We ran DFT (LDA) on HfGeO4 (space group Cmmm) (+3% biaxial strain in the (001) plane) and found that its lowest optical phonon frequency at Γ (imaginary shown as negative) is 146.3 cm-1.
We ran DFT-PBEsol on TaVCN (space group P3m1) and found that its lowest optical phonon frequency at Γ (imaginary shown as negative) is 194.1 cm-1.
When Nb$_{2}$O$_{5}$ (space group #55) is calculated with DFT-PBEsol, the lowest optical phonon frequency at Γ (imaginary shown as negative) is 54.95 cm-1, the one-third of the trace of the high-frequency dielectric tensor is 4.427 and the long-wavelength refractive index n$_{∞}$ averaged over polarisation directions is 2.104. In experiments on Nb2O5 (B, C2/c), the refractive index is 2.64 (at 632.8 nm).
We ran PW91 on GeSi$_{2}$ (space group #44) (+1.6% biaxial strain in the (001) plane) and found that its lowest optical phonon frequency at Γ (imaginary shown as negative) is 103.8 cm-1.